Simulation summary

Si(110) covered with hydrogen except at the reacting site, gain peak (mostly the Si-H stretch of SiH bonded to Ge and two Si) in the infrared difference spectrum (after less before, reacting groups only, field normal to the surface, 20 cm-1 line width) of the step SiH2Cl* → SiH* + HCl(g) (at two bonded surface atoms (Ge-SiH2Cl and Ge-H)), A_cell = 1.3 nm² / r2SCAN+rVV10 (remark: the product may have lower forms) / harmonic normal-mode frequency 2148 1/cm